First-principles data

| Formula | System | Functional | Remark | Initial-state chemical shift of the Zn 1s binding energy from its mean in the defect-free film [eV] | ΔE<sub>B</sub>(Zn 1s, initial state) with respect to the same site in the defect-free cell [eV] |
|---|---|---|---|---|---|
| amorphous InGaZnO4 of low density (4.75 g/cm³) | Zn atom (neighbours O at 1.88, 1.89, 1.96 and 2.26 Å; nearest metal Ga at 2.83 Å; 3.77 Å from the defect) at interstitial H (charge +1; as a hydroxyl; nearest metals Ga at 2.2 Å, Zn at 2.3 Å, Zn at 2.4 Å, In at 3.1 Å and Ga at 3.1 Å) | DFT (r2SCAN) | not checked against measurements; a learned potential made the glass; includes a lasting rearrangement of the glass; without the cell's charged background, about 0.2 eV higher per unit of positive charge; with the core hole its sign may differ | 0.34 | -0.40 |